Simulation summary

[transition-state theory on rev-vdW-DF2//r²SCAN+rVV10] clean copper (110) surface, HfCl4 adsorbed on a full inhibitor layer of butanethiol (bound by BuSH → C4H9S* + ½ H2; 5.6 per nm²), less one molecule per cell,, 1.08 nm² periodic slab, gas held at 10 Pa (remark: not checked against measurements; with estimated vibrations): log10 of the fractional coverage of physisorbed or chemisorbed intact molecules in equilibrium with the gas at 250 °C, not counting reactions = -9.5